Calculated properties

Cd1 S1 (P6$_3$mc, hexagonal), 1/3[$\bar{1}$2$\bar{1}$0](10$\bar{1}$0) slip, interplanar spacing 2.40 Å at the slip plane; HSE06 on r²SCAN geometries (remark: not checked against measurements); unstable stacking fault energy γ$_{usf}$ with relaxation only normal to the slip plane: 612 mJ/m²
Co1 Si2 (Fm$\bar{3}$m, cubic), 1/2[1$\bar{1}$0](111) slip, interplanar spacing 1.53 Å at the slip plane; r2SCAN (remark: not checked against measurements); unstable stacking fault energy γ$_{usf}$ with relaxation only normal to the slip plane: 1914 mJ/m²; u$_{max}$/u$_{slip}$ on the γ-line, with relaxation only perpendicular to the slip plane: 0.5; theoretical shear strength from the maximum slope of the γ-surface slip path, with relaxation only perpendicular to the slip plane: 17.73 GPa
Au (Fm$\bar{3}$m, cubic), 1/2[1$\bar{1}$0](111) slip; LDA on r²SCAN geometries (remark: not checked against measurements); unstable stacking fault energy γ$_{usf}$ with relaxation only normal to the slip plane: 299 mJ/m²
Ti (P6$_3$/mmc, hexagonal), 1/3[1$\bar{1}$00](0001) slip, ε$_∥$ = +2% (biaxial, in-plane, tension positive); RPBE on r²SCAN geometries (remark: not checked against measurements); unstable stacking fault energy γ$_{usf}$ with relaxation only normal to the slip plane: 412 mJ/m²; γ-surface energy at the full slip vector, atoms relaxed only perpendicular to the slip plane: 314 mJ/m²